amorphous indium gallium zinc oxide with an atomic ratio of In:Ga:Zn = 1:3:2, H atom (neighbours Ga at 1.67 Å (which has 3 O), Ga at 1.85 Å (3 O); nearest O at 2.69 and 2.70 Å) at an O vacancy holding one H (charge +1; as H on metal; the missing O was bonded to 2 Ga and 1 Zn; nearest metals Ga at 1.8 Å, Ga at 1.9 Å, Zn at 2.2 Å, Ga at 2.9 Å and Zn at 3.4 Å) by HSE06 on r2SCAN geometries (remark: such values missed their lab check, which had only other elements; a learned potential made the glass) → ²H quadrupole coupling constant C_Q 0.077 MHz, asymmetry parameter η of the electric field gradient tensor 0.16
vacuum-separated HfO2 (-111) slab containing 6 cation layers and constructed from the monoclinic structure (space group P21/c), yttrium doping in the outermost cation plane, 2 Y in place of Hf plus 1 O vacancy per 44 Å², bare surfaces by LDA on r2SCAN+rVV10 geometries (remark: not checked against measurements) → energy to dissolve bixbyite Y2O3 in the host and precipitate monoclinic HfO2 -0.434 eV per Y, doping-induced shift of the dopant-side vacuum level relative to the far-side vacuum level -1.10 eV
amorphous In-Ga-Zn oxide (In:Ga:Zn = 2:1:3), O atom (bonded to 1 Ga and 3 Zn; 3.51 Å from the defect) at interstitial H (charge -1; as H on metal; nearest metals Zn at 1.5 Å, Zn at 1.8 Å, Zn at 1.9 Å, Zn at 2.9 Å and Zn at 3.4 Å) by DFT (r2SCAN) (remark: such values missed their lab check; a learned potential made the glass; usually not the lowest form at this charge; includes a lasting rearrangement of the glass) → ¹⁷O QCC (C_Q) -2.61 MHz, asymmetry parameter η of the electric field gradient tensor 0.26
fluorine interstitial in a-In2O3, averaged across sites by DD-PBE0 (remark: a learned potential made the glass; not checked against measurements; a lower hop is often missed; one hop doesn't show how mobile it is) → lowest F hopping barrier, q = -1 0.97 eV
amorphous In-Ga oxide (In:Ga = 2:1), In atom (bonded to 6 O; 3.26 Å from the defect) at an O vacancy with one H 4.1 Å away (charge -1; as H on metal; the missing O was bonded to 1 In and 2 Ga; the metals nearest to the vacant site are In at 1.6 Å, In at 1.6 Å, In at 2.9 Å, In at 3.2 Å and Ga at 3.5 Å) by HSE06 on r2SCAN geometries (remark: such values missed their lab check, which had only other elements; a learned potential made the glass; metals trap two of the electrons, and in HSE06 such forms are almost never as stable as charge +1) → nuclear quadrupole interaction constant C_Q(¹¹⁵In) 254 MHz
rutile germanium oxide (space group P4_2/mnm), arsenic incorporated on the germanium sublattice, spin magnetic moments of 1 and 0 μB in charge states 0 and -1, respectively by HISS + one-dimensional multiphonon theory with HSE06 coupling (remark: one charge is never the lowest (negative U); near or past the s-wave limit, so it only shows fast capture; such values missed their lab check badly, and real capture can be far faster) → electron-capture cross section of the 0 charge state at 300 K, direct multiphonon process 1.5e-13 cm²
single-layer WSe2, etch step O3(g) → O (on 1 Se) + O2 (near the surface, with no covalent bond to it) (O3 breaking its O-O bond), A = 1.51 nm² per surface cell by HSE06-D3(BJ)//r2SCAN+rVV10 (remark: not checked against measurements; a spin crossing wasn't calculated; its electronic state is in doubt) → forward activation barrier starting from the adsorbed reactant 0.90 eV, reverse barrier 2.22 eV, maximum energy climb along the reaction path, from any state to a later one 0.90 eV
fluorinated monoclinic HfO2(-111), with 18.3 F per nm², band of the Hf-F stretch of F bonded to two Hf (mixed with the antisymmetric Hf-F stretch of F bonded to three Hf; the higher in wavenumber of 2 such; 9 modes per cell), A_cell = 1.3 nm² by DFT (PBEsol) (remark: such values missed their lab check in r2SCAN+rVV10) → intensity-weighted band centre (harmonic) 532 1/cm
adsorbed AlCl2I on Al-terminated Ni2Al3(10-11) by rev-vdW-DF2 (remark: this method missed its lab check) → energy of adsorption (negative = exothermic) -2.71 eV, reaction energy to form it from solid aluminum and gaseous HCl, HI and H2 -5.61 eV
amorphous indium gallium zinc oxide with an atomic ratio of In:Ga:Zn = 1:2:1, O atom (of a hydroxyl; neighbours Ga at 1.90 Å (which has 4 O), In at 2.27 Å (6 O), In at 2.60 Å (6 O); H at 0.973 Å; 0.97 Å from the defect) at interstitial H (charge -1; as a hydroxyl; nearest metals Ga at 2.5 Å, In at 2.7 Å, In at 3.0 Å, Ga at 3.1 Å and Zn at 3.1 Å) by r2SCAN ΔSCF (remark: a learned potential made the glass; it may ionize in a larger cell; metals trap two of the electrons, and in HSE06 such forms are almost never as stable as charge +1; without the cell's charged background, about 0.2 eV higher per unit of positive charge) → O 1s core-level shift (CLS) from the mean O binding energy in the pristine film 1.85 eV
hafnon (hafnium(IV) silicate), defect pair of boron incorporated on the silicon sublattice and boron incorporated on the silicon sublattice, charge -1, spin 1/2, about C1 symmetry, nucleus: Si with 4 O at 1.62 to 1.63 Å, 3.21 Å from the atom with the most spin by r2SCAN on HSE06 geometries (remark: this charge is never the stable one; the isotropic part lacks core polarization) → isotropic ²⁹Si hyperfine parameter A_iso 1.42 MHz, axial component b of the ²⁹Si hyperfine tensor (A∥ = a + 2b) -0.32 MHz
amorphous Ga-Zn mixed oxide with a molar Ga-to-Zn ratio of 2:1, H atom (neighbours Zn at 1.72 Å (which has 3 O), Zn at 1.73 Å (3 O); nearest O at 2.65 and 2.85 Å) at interstitial H (charge -1; as H on metal; nearest metals Zn at 1.7 Å, Zn at 1.7 Å, Ga at 2.5 Å, Ga at 3.1 Å and Ga at 3.3 Å) by HSE06 on r2SCAN geometries (remark: such values missed their lab check, which had only other elements; a learned potential made the glass; usually not the lowest form at this charge; includes a lasting rearrangement of the glass) → ²H quadrupole coupling constant C_Q 0.053 MHz, asymmetry parameter η of the electric field gradient tensor 0.57
pristine Rh(111), band of the antisymmetric N-H stretch of NH2 bonded to two Rh (2 modes per cell) at the reacting site after the step N2H4 → NH2* + NH2* (N2H4 dissociates at its N-N bond), A_cell = 1.0 nm² by DFT (PBEsol) (remark: such values missed their lab check in r2SCAN+rVV10; the product may have lower forms) → intensity-weighted band centre (harmonic) 3413 1/cm
pristine Ta(110) surface, reaction F* + BF2* → BF3 (ligand's removal by a reducing agent's fragment; following BF3 → BF2* + F*; the grafted B is bonded to three Ta of the surface), lateral cell area of 1.23 nm² by r2SCAN+rVV10 → TS distance between the B and F atoms that become bonded 1.57 Å, TS bond length r(B–Ta), shortest of 3 bonds broken in the reaction 2.58 Å, length of the longest of 3 scissile B–Ta bonds in the TS geometry 4.26 Å, TS bond length r(F–Ta), shortest of 4 bonds broken in the reaction 2.19 Å, length of the longest of 4 scissile F–Ta bonds in the TS geometry 3.29 Å, lower bound on ν_imag at the transition state 57 1/cm
a shorted capacitor of polar (Pca21) Hf0.5Zr0.5O2 (001) between Mo(110) electrodes, 8 cation planes thick, ordered alloy, bcc Mo strained to fit the film, abrupt single-domain model, polarization counted from cubic fluorite, with Zr in place of all the outermost cations at its top interface, polarized toward the top interface by RPBE on r2SCAN+rVV10 geometries (remark: not checked against measurements) → top-interface CBO shift from the stoichiometric-interface value 0.66 eV
cubic BAs (boron monoarsenide) (space group F-43m), In_B at the As core of the 30° Shockley partial dislocation, Burgers vector 1/6⟨112⟩, line along ⟨110⟩, glide plane (111), core structure: glide set, with its core atoms paired along the line, one defect per 13.5 Å of line by DFT (r2SCAN) (remark: this method missed its lab check in Si) → defect–dislocation interaction energy, attraction counted as positive, Fermi energy 0.11 eV above the valence band edge 1.28 eV, defect–dislocation interaction energy, attraction counted as positive, Fermi energy 0.7 eV above the valence band edge 1.28 eV
amorphous In-Zn oxide (In:Zn = 1:3), In atom (bonded to 4 O and 1 H; to 5 O without the defect; 1.87 Å from the defect) at an O vacancy holding two H (charge 0; as two H on metals; the missing O was bonded to 3 In and 1 Zn; nearest metals In at 1.7 Å, Zn at 2.3 Å, In at 2.4 Å, In at 2.7 Å and In at 3.6 Å) by HSE06 on r2SCAN geometries (remark: such values missed their lab check, which had only other elements; a learned potential made the glass; the sign means little, as η is near 1) → nuclear quadrupole interaction constant C_Q(¹¹⁵In) -258 MHz
cubic Pt (platinum) (space group Fm-3m), substitutional Os on the Pt site at the maximum of the generalized stacking fault energy (GSFE) curve for 1/6[11-2] slip on the (111) plane by DFT (r2SCAN) (remark: not checked against measurements) → segregation energy at the site closest to the fault plane (negative = bound) 0.029 eV, minimum segregation energy among sites near the fault, negative if attractive -0.035 eV, Δγ per 1% of sites (dilute random solution estimate) -1.1 mJ/m²
tetragonal Al3Ru2 (space group I4/mmm), randomly distributed N interstitials, 6.0 for every 100 atomic sites of the perfect crystal by DFT (PBEsol) → typical nearest-neighbour N–N separation 3.41 Å, typical distance d(N–Ru) to the closest Ru atom 2.13 Å, typical distance d(N–Al) to the closest Al atom 1.86 Å, typical nearest-neighbour Ru–Ru separation 3.04 Å, typical distance d(Ru–Al) to the closest Al atom 2.52 Å, typical nearest-neighbour Al–Al separation 2.67 Å
cubic MgO (magnesium monoxide) (space group Fm-3m), antimony incorporated on the magnesium sublattice, q = +3 by r2SCAN + T-matrix (remark: not checked against measurements; the defect's scattering is probably a little low; a charged defect's resonance can depend on the cell's size) → f_res,min from the phonon scattering phase shifts, sharp or broad resonance 5.1 THz
amorphous In-Zn oxide (In:Zn = 2:1), Zn atom (bonded to 3 O; to 4 O without the defect; 2.50 Å from the defect) at an O vacancy holding two H (charge +2; as one H on metal and a hydroxyl; the missing O was bonded to 2 In and 2 Zn; nearest metals Zn at 2.2 Å, In at 2.2 Å, Zn at 2.3 Å, In at 2.6 Å and In at 2.9 Å) by DFT (r2SCAN) (remark: not checked against measurements; a learned potential made the glass; includes a lasting rearrangement of the glass; without the cell's charged background, about 0.2 eV higher per unit of positive charge; with the core hole its sign may differ) → initial-state Zn 1s core-level binding energy shift relative to the Zn average in the defect-free film 0.58 eV, ΔEB(Zn 1s, initial state) with respect to the same site in the defect-free cell 0.45 eV
ZrO2:N in the monoclinic P21/c phase, N on 3.12% of the anion sublattice, compensating V_O on 1.56% of sites, Zr32O61N2 supercell in its lowest-energy orientation, clamped to the +2% biaxially strained (111) plane of the polar phase by HSE06 on r2SCAN+rVV10 geometries (remark: not checked against measurements) → calculated band gap (counting any defect levels) 4.60 eV
gas-phase abstraction Ti(N(CH3)2)2Cl2 + SiH3 → Ti(N(CH3)2)2Cl + SiH3Cl by transition-state theory with Eckart tunneling on ωB97M-V//ωB97X-D3(BJ) (remark: not checked against measurements; overstated, as the saddle lies below the reactants) → common logarithm of the limiting high-pressure reaction probability per collision at 100 °C -5.6, common logarithm of the limiting high-pressure reaction probability per collision at 200 °C -5.6, common logarithm of the limiting high-pressure reaction probability per collision at 300 °C -5.5, common logarithm of the limiting high-pressure reaction probability per collision at 400 °C -5.5
amorphous indium gallium zinc oxide with an atomic ratio of In:Ga:Zn = 3:2:1, In atom (bonded to 6 O; 3.71 Å from the defect) at an O vacancy holding one H (charge +1; as H on metal; the missing O was bonded to 4 In; nearest metals In at 2.0 Å, In at 2.2 Å, In at 2.2 Å, In at 2.3 Å and Ga at 3.3 Å) by DFT (r2SCAN) (remark: not checked against measurements; a learned potential made the glass; without the cell's charged background, about 0.2 eV higher per unit of positive charge; with the core hole its sign may differ) → initial-state In 1s core-level binding energy shift relative to the In average in the defect-free film -0.18 eV, ΔEB(In 1s, initial state) with respect to the same site in the defect-free cell 0.02 eV